When one H2O molecule in vitreous TiSi2O6 (most stable site in a single supercell, center 2.46 Å from the nearest unperturbed host atom, shortest guest–host distance d(H–O) = 2.10 Å, static) is calculated with r2SCAN+rVV10 (remark: a learned potential made the glass; bonds of the glass change), the harmonic vibrational frequency of the guest's highest mode with the glass atoms frozen is 3730 cm⁻¹, the harmonic wavenumber ν̃ of the 2nd highest guest mode in a rigid glass matrix is 3650 cm⁻¹, the 3rd highest harmonic frequency from the guest-only partial Hessian is 1580 cm⁻¹, the rigid-host harmonic frequency ω of guest mode 4 (in descending order of frequency) is 610 cm⁻¹, the rigid-host harmonic frequency ω of guest mode 5 (in descending order of frequency) is 480 cm⁻¹ and the rigid-host harmonic frequency ω of guest mode 6 (in descending order of frequency) is 420 cm⁻¹.